Simulation summary

Compound	Symmetry	Functional	Result	lab value
C28H32N2Si2	No. 2	r2SCAN+rVV10	electron density of states mass 5.2 m_e; effective density of conduction states at 300 K 3e+20 per cm³; distance to the next conduction band 0.22 eV; hole mass 3.8 m_e; hole density of states mass 4.5 m_e; effective density of valence states at 300 K 2.4e+20 per cm³	-
TlGeIBr2	No. 8	r2SCAN+rVV10	electron density of states mass 0.58 m_e; effective density of conduction states at 300 K 1.1e+19 per cm³; distance to the next conduction band 0.28 eV; hole mass 0.13 m_e; hole density of states mass 0.13 m_e; effective density of valence states at 300 K 1.1e+18 per cm³	-
CsSmMnBr6	No. 149	r2SCAN+U+rVV10	electron density of states mass 0.77 m_e; effective density of conduction states at 300 K 1.7e+19 per cm³; distance to the next conduction band of its spin 0.49 eV; distance to the conduction bottom of the other spin 0.12 eV; hole mass 7.6 m_e; hole density of states mass 6.1 m_e	-
SrCuScSe2S	No. 63	r2SCAN	electron density of states mass 0.72 m_e; effective density of conduction states at 300 K 1.5e+19 per cm³; distance to the next conduction band 0.26 eV; hole mass 0.65 m_e; hole density of states mass 0.75 m_e; effective density of valence states at 300 K 1.6e+19 per cm³	-
C24H24N2O12	No. 2	r2SCAN+rVV10	electron density of states mass 20 m_e; effective density of conduction states at 300 K 2.3e+21 per cm³; distance to the next conduction band 1.22 eV; hole mass 12 m_e; hole density of states mass 9.9 m_e; effective density of valence states at 300 K 7.8e+20 per cm³	-
24R-zinc monosulfide	-	r2SCAN	electron density of states mass 0.20 m_e; effective density of conduction states at 300 K 2.2e+18 per cm³; distance to the next conduction band 0.46 eV; hole mass 1.1 m_e; hole density of states mass 1.9 m_e; effective density of valence states at 300 K 6.5e+19 per cm³	ZnS (phase not stated): hole mass 0.59 m_e
RaB2H6	No. 160	r2SCAN+rVV10	electron density of states mass 4.3 m_e; effective density of conduction states at 300 K 2.2e+20 per cm³; distance to the next conduction band 1.37 eV; hole mass 1.4 m_e; hole density of states mass 2.5 m_e; effective density of valence states at 300 K 1e+20 per cm³	-
ordered KSr0.5Ca0.5F3	No. 14	r2SCAN	electron density of states mass 0.56 m_e; effective density of conduction states at 300 K 1.1e+19 per cm³; distance to the next conduction band 1.73 eV; hole mass 28 m_e; hole density of states mass 36 m_e; effective density of valence states at 300 K 5.5e+21 per cm³	-